{"compound": "L12-ordered CoPt3", "system": "(111) face, 11.1 Å film", "method": "hybrid DFT (HSE06)", "work function Φ [eV]": 5.25}